Simulation summary

rhombohedral CdSe3TeZn3 (R3m, No. 160), cadmium-site indium (In_{Cd}), 1 of 4 replaced; PBEsol; ΔE_sub: 1.05 eV
tetragonal Ga4Nb2Ti (I4/mmm, No. 139), titanium-site hafnium (Hf_{Ti}), 1 of 4 replaced; PBEsol; ΔE_sub: -0.52 eV
tetragonal Pd5Ti3 (P4/mmm, No. 123), titanium-site manganese (Mn_{Ti}) (next to 9 Pd and 5 Ti), 1 of 12 replaced; r2SCAN; ΔE_sub: 0.39 eV
monoclinic BaIrO3 (C2/c, No. 15), barium-site lanthanum (La_{Ba}) (10-fold site), 1 of 6 replaced; SOGGA (remark: doubtful: it includes the strain energy of another functional's geometry); ΔE_sub: -1.62 eV
Cd3HgSe2Te2 (Pm), P substituting for Se (next to 3 Cd and 1 Hg), 1 in 8; MS-B86bl (remark: doubtful: it includes the strain energy of another functional's geometry); ΔE_sub: 1.70 eV
monoclinic Al3Ga5P8 (Cm, No. 8), phosphorus-site sulfur (S_{P}) (site 4 of 8), 1 of 16 replaced; r2SCAN; ΔE_sub: 0.59 eV
trigonal AgAu4Cu2Sn5 (P3m1, No. 156), gold-site platinum (Pt_{Au}) (site 2 of 4), 1 of 12 replaced; LDA (remark: doubtful: it includes the strain energy of another functional's geometry); ΔE_sub: -0.81 eV
hexagonal GePtZr (P6_3mc, No. 186), germanium-site aluminum (Al_{Ge}), 1 of 12 replaced; r2SCAN+SOC (remark: doubtful: it includes the strain energy of another functional's geometry); ΔE_sub: -0.49 eV
hexagonal Ge4HfNi6 (P-6m2, No. 187), nickel-site iron (Fe_{Ni}) (11-fold site), 1 of 18 replaced; PBEsol; ΔE_sub: 0.33 eV
monoclinic Ge5Ni7PtSi3 (Pm, No. 6), nickel-site iron (Fe_{Ni}) (site 2 of 7), 1 of 14 replaced; r2SCAN; ΔE_sub: 0.81 eV
monoclinic Be2Se3Zn (Cc, No. 9), selenium-site antimony (Sb_{Se}) (site 1 of 3), 1 of 18 replaced; PET-OMat-S (machine-learned potential); ΔE_sub: 2.77 eV
gupeiite (Fe3Si), silicon-site chromium (Cr_{Si}), 1 of 8 replaced; SevenNet-0 (machine-learned potential); ΔE_sub: 1.42 eV
orthorhombic As2Ga3InP2 (Pmm2, No. 25), indium-site lead (Pb_{In}) (next to 2 As and 2 P), 1 of 4 replaced; WC (remark: doubtful: it includes the strain energy of another functional's geometry); ΔE_sub: 1.47 eV
trigonal Hf6N2O (P-31m, No. 162), nitrogen-site selenium (Se_{N}), 1 of 6 replaced; PBEsol; ΔE_sub: 3.26 eV
triclinic BaBi2F12 (P-1, No. 2), fluorine-site oxygen (O_{F}) (site 4 of 6), 1 of 24 replaced; SCAN+rVV10 (remark: doubtful: it includes the strain energy of another functional's geometry); ΔE_sub: 3.09 eV
rhombohedral C5Hf4Nb (R-3m, No. 166), carbon-site nitrogen (N_{C}) (site 3 of 3), 1 of 20 replaced; PBEsol; ΔE_sub: -1.59 eV
trigonal MoS8Ta2W (P3m1, No. 156), tantalum-site yttrium (Y_{Ta}) (site 1 of 2), 1 of 6 replaced; SevenNet-l3i5 (machine-learned potential) (remark: doubtful: it includes the strain energy of another functional's geometry); ΔE_sub: -0.09 eV
orthorhombic As5Ga3In3Sb (Pmm2, No. 25), indium-site zinc (Zn_{In}) (next to 4 As), 1 of 6 replaced; PET-OMAD-S (machine-learned potential); ΔE_sub: 0.27 eV
CGaMo2 MAX phase (P6_3/mmc, No. 194), carbon-site fluorine (F_{C}), 1 of 8 replaced; BEEF-vdW (remark: doubtful: it includes the strain energy of another functional's geometry); ΔE_sub: 0.61 eV
K2LiAlH6 (Fm-3m), Sr substituting for K, 1 in 8; PET-MAD-S 1.6 (machine-learned potential); ΔE_sub: -1.13 eV
tetragonal Mg2SiSnSr (I4mm, No. 107), tin-site germanium (Ge_{Sn}), 1 of 5 replaced; OFR2 (remark: doubtful: it includes the strain energy of another functional's geometry); ΔE_sub: -0.08 eV
tetragonal Hf5Te4 (I4/m, No. 87), tellurium-site selenium (Se_{Te}), 1 of 12 replaced; HSE06 (remark: doubtful: it includes the strain energy of another functional's geometry); ΔE_sub: -0.57 eV
orthorhombic CoLa2O4 (Cmce, No. 64), oxygen-site phosphorus (P_{O}) (6-fold site), 1 of 16 replaced; PBEsol (remark: doubtful: two programs disagree under PBEsol); ΔE_sub: 5.49 eV
Mg3Y2Cu (R-3m), Co substituting for Cu, 1 in 4; MACE-MPA-0 (machine-learned potential); ΔE_sub: 0.74 eV